Calculated properties

LaZrN2 (R-3m, #166) | r2SCAN | stiffness coefficient c11: 324 GPa | stiffness coefficient c12: 88.1 GPa | stiffness coefficient c13: 131 GPa | stiffness coefficient c33: 362 GPa | stiffness coefficient c44: 127 GPa | stiffness coefficient c14: 9.8 GPa
Pd2AuF6 (C2/m) | r2SCAN+rVV10 | stiffness coefficient c46: 2.2 GPa
Mn3Ga4 (C2/m, #12) | r2SCAN | stiffness coefficient c46: -7.4 GPa
MnN4H8Cl2 (C2/m, #12) | r2SCAN+rVV10 | stiffness coefficient c46: 2.4 GPa